Calculations on a ruthenium interstitial in zinc selenide (ZnSe) with HSE06 (remark: a lower state may be missing; this method missed its lab check on levels) yield an emission width at 300 K (electron capture at charge +2) of 0.37 eV.
With ωB97M-V//ωB97X-D3(BJ), we obtain for the gas-phase reaction SiH₂Cl⁻ → SiHCl + H⁻ (remark: not checked against measurements) a dissociation energy at 0 K of 3.53 eV.